When a Zn atom (neighbours O at 1.90, 1.99 and 1.99 Å; nearest metal Zn at 2.65 Å; 1.78 Å from the defect) at an O vacancy (charge +1; the missing O was bonded to 1 Ga and 3 Zn; nearest metals Zn at 1.8 Å, Zn at 1.9 Å, Zn at 2.6 Å, Ga at 3.0 Å and In at 3.4 Å) in amorphous InGaZnO4 is calculated with LAK on r²SCAN geometries (remark: a learned potential made the glass; this form is never the stable one in HSE06), the net s spin on the atom (in its PAW sphere) is 0.051 electrons, the net p spin on the atom (in its PAW sphere) is 0.051 electrons and the net d spin on the atom (in its PAW sphere) is 0.008 electrons.